Calculated properties

Ag1 Hf1 Pt1 (No. 107) by RPA@PBEsol (remark: doubtful: it includes the strain energy of another functional's geometry) => heat of formation -0.69 eV per atom
Ag2 Ni1 Si1 (No. 119) by vdW-DF-cx (remark: doubtful: it includes the strain energy of another functional's geometry) => heat of formation 0.12 eV per atom
Sc2AsSe (R-3m) by LAK => heat of formation -1.59 eV per atom
As1 La2 O8 V1 (No. 119) by r2SCAN => heat of formation -2.99 eV per atom
Cd2 Ru1 Sc2 (No. 139) by TM => heat of formation -0.39 eV per atom
Cu1 Hf1 In1 Ir1 (No. 216) by rSCAN => heat of formation -0.49 eV per atom
Mg1 Ni2 Ta1 (No. 123) by mBEEF => heat of formation -0.22 eV per atom
Se2 Te1 (No. 92) by SCAN (remark: doubtful: it includes the strain energy of another functional's geometry) => heat of formation 0.09 eV per atom